Computed values

Task: estimate the PET-MAD-S 1.6 (machine-learned potential) result for CaHN (#62).
Answer: formation energy per atom -0.9 eV/atom

Q: What does r²SCAN+rVV10 give for Pb4CoCuAg2N2 (#139)?
A: The formation energy per atom is 0.3 eV/atom.

Task: estimate the r2SCAN result for LaPd2Au4 (#139).
Answer: formation energy per atom -0.6 eV/atom

Q: What does HSE06 give for MgCd3SeS3 (#38)?
A: The formation energy per atom is -1.0 eV/atom.

Q: What does HSE06 give for CsRbK2Cd4As4 (#12)?
A: The formation energy per atom is -0.5 eV/atom.

Q: What does PBEsol give for WVSe2Te2 (P3m1) (remark: doubtful: it includes the strain energy of another functional's geometry)?
A: The formation energy per atom is -0.4 eV/atom.

Q: What does r2SCAN give for AlSiO3 (#162)?
A: The formation energy per atom is -2.8 eV/atom.

Task: estimate the PBEsol result for Mo3Al5 (#65).
Answer: formation energy per atom -0.1 eV/atom

Task: estimate the rMS-RPBEl result for InGa2 (#139) (remark: doubtful: it includes the strain energy of another functional's geometry).
Answer: formation energy per atom 0.0 eV/atom

Q: What does PET-OMAD-S (machine-learned potential) give for TiVGe4 (#22)?
A: The formation energy per atom is -0.4 eV/atom.

Task: estimate the r2SCAN result for YVS4 (#88).
Answer: formation energy per atom -1.4 eV/atom

Q: What does HSE06 give for W6GeSi (#200)?
A: The formation energy per atom is 0.1 eV/atom.